Task: estimate the r2SCAN meta-GGA result for WTaB glass (atomic ratio W:Ta:B = 58:15:27) (remark: a learned potential made the glass).
Answer: material density 16.39 g/cm³, CN_avg 11.9, average bond length 2.710 Å and formation energy 0.0421 eV per atom

Q: What does r2SCAN with HSE06's shift give for amorphous La64Zr36 oxynitride with 10% N (remark: a learned potential made the glass)?
A: The calculated Tauc gap is 3.89 eV and the n(633 nm) is 2.182.